Compound, Symmetry, Case, Functional, Lowest optical phonon frequency at Γ (imaginary shown as negative) [cm-1]
TiSi2O6, "C2, monoclinic", -0.75% (001) biaxial strain, PET-MAD-S 1.6 (machine-learned potential), 65.89